Calculated properties

Task: estimate the DFT-r2SCAN result for PtGeO₄ (Fdd2).
Answer: formation energy -1.22 eV atom⁻¹

Measurements on CsH2PO4 (P21/m) find a density of 3.304 g/cm³ (298 K).
Q: What does r2SCAN+rVV10 give for ferroelectric CsH₂PO₄?
A: The crystal density is 3.39 g/cm³, the energy above the lowest-energy combination of other phases is -15 meV atom⁻¹ and the crystal binding energy relative to isolated atoms is 4.55 eV atom⁻¹.